Q: What does r2SCAN meta-GGA give for RbNa$_3$SnO$_3$ (P2$_1$, #4)?
A: The total magnetic moment per atom is 0.00 μB/atom.

Task: estimate the r2SCAN meta-GGA result for TiNbGe (P4/nmm).
Answer: total magnetic moment per atom 0.00 μB/atom

Task: estimate the r2SCAN+rVV10 result for ReCl$_4$ (rhenium tetrachloride) (Cmce, #64).
Answer: total magnetic moment per atom 0.00 μB/atom

Task: estimate the r2SCAN meta-GGA result for LiAl$_2$SbO$_6$ (Pmn2$_1$, #31).
Answer: total magnetic moment per atom 0.00 μB/atom

Task: estimate the r2SCAN meta-GGA result for Mg$_2$Mn$_3$CrO$_8$ (P$\bar{1}$, #2) (remark: the magnetic order is undecided).
Answer: total magnetic moment per atom 0.07 μB/atom

Task: estimate the r2SCAN meta-GGA result for KTi4C3O2 (R-3m).
Answer: total magnetic moment per atom 0.00 μB/atom

Q: What does r2SCAN meta-GGA give for Mn$_5$O$_6$ (C2/m, #12)?
A: The total magnetic moment per atom is 0.48 μB/atom.

Q: What does r2SCAN+rVV10 give for K$_2$V$_2$HCl$_5$ (Amm2, #38)?
A: The total magnetic moment per atom is 0.00 μB/atom.